r2SCAN predicts that a neutral Fe monovacancy in L12 FePt3 [Pm-3m, #221] has a change in total supercell magnetisation on introducing a vacancy of 4.97 μ_B. r2SCAN predicts that a neutral N monovacancy in Ca3Ga2N4 [C2/c, #15] has a change in total supercell magnetisation on introducing a vacancy of 1 μ_B. r2SCAN predicts that a neutral O monovacancy in K4Be3O5 [C2/c, #15] has a change in total supercell magnetisation on introducing a vacancy of 0.00 μ_B. r2SCAN gives a neutral Mn vacancy in MnCo3Ga4 [P4/mmm] a change in total supercell magnetisation on introducing a vacancy of -2.52 μ_B. r2SCAN gives a neutral Al vacancy in CaAg2Al3 [P6/mmm] a change in total supercell magnetisation on introducing a vacancy of 0.00 μ_B. r2SCAN gives a neutral O vacancy in CdHf(BO3)2 [R-3] a change in total supercell magnetisation on introducing a vacancy of 0.00 μ_B. r2SCAN gives a neutral O vacancy in Ag2Cu2O3 [I41/amd] a change in total supercell magnetisation on introducing a vacancy of 0.00 μ_B. r2SCAN gives a neutral N monovacancy in Sc5HfN6 [C2/m, #12] a change in total supercell magnetisation on introducing a vacancy of 0.00 μ_B. r2SCAN predicts that a neutral Ru monovacancy in LiRuGe4 [I4/mcm, #140] has a change in total supercell magnetisation on introducing a vacancy of 0.00 μ_B. r2SCAN gives a neutral Zn monovacancy in Ca3Pd2Zn3 [Cmcm, #63] a change in total supercell magnetisation on introducing a vacancy of 0.00 μ_B. r2SCAN predicts that a neutral O monovacancy in tetragonal DyNbO4 (remark: 4f moments left out) has a change in total supercell magnetisation on introducing a vacancy of 0.00 μ_B. r2SCAN+rVV10 gives a neutral Se monovacancy in KLaGeSe4 [P21, #4] a change in total supercell magnetisation on introducing a vacancy of 0.00 μ_B. PBEsol gives a neutral N monovacancy in AlN a change in total supercell magnetisation on introducing a vacancy of 1 μ_B. r2SCAN gives a neutral N monovacancy in Ba3BiN [P63/mmc, #194] a change in total supercell magnetisation on introducing a vacancy of 0.00 μ_B. r2SCAN+rVV10 predicts that a neutral Te monovacancy in Bi2SbTe [R-3m, #166] has a change in total supercell magnetisation on introducing a vacancy of 0.00 μ_B. r2SCAN+U gives a neutral Ni monovacancy in BiNiO(AsO4) [P21/c, #14] a change in total supercell magnetisation on introducing a vacancy of 2 μ_B.